Calculated properties

With hybrid DFT (HSE06), we obtain for a nanosheet of InCl3 a computed minimum direct band gap of 5.514 eV.

Calculations on trigonal Mg2CdZnO4 (P3m1) (sheared by +4.5% between the [1-100] and [0001] axes) with PBE0@PBE yield a computed minimum direct band gap of 3.131 eV.